Calculated properties

r2SCAN+rVV10 run on tetragonal NbNi2Al3 (No. 123) (remark: doubtful: it includes the strain energy of another functional's geometry) finished: ΔH_f = -0.59 eV/atom